First-principles data

HSE06 gives Cs2AuVS4 (Fddd) a theoretical band gap of 2.21 eV.

HSEsol predicts that K2AgBi (Cmcm) has a theoretical band gap of 1.29 eV.

r2SCAN+rVV10 predicts that NbMo3Tc3 (P-6m2) has a theoretical band gap of 0.00 eV.

HSEsol gives Tl3SbS4 (I-43m) a theoretical band gap of 1.84 eV.

r2SCAN predicts that La2MgSb4 (I-4m2) has a theoretical band gap of 0.00 eV.

HSE06 gives Re3Se4Br (P-1) a theoretical band gap of 1.59 eV.

DD-r2SCANH with spin-orbit coupling predicts that LiBiP2O7 (P1) has a theoretical band gap of 6.58 eV.

HSE06 gives BaMo3Se3 (P63/m) a theoretical band gap of 0.00 eV.

HSEsol gives Cs2ThCl6 (Fm-3m) a theoretical band gap of 6.46 eV.

HSE06 predicts that Zr2SnSe6 (P-31m) has a theoretical band gap of 0.47 eV.

HSE06 predicts that Li10N3Br (P-6m2) has a theoretical band gap of 2.48 eV.

PBE gives YbTaO (P4/nmm) a theoretical band gap of 0.00 eV.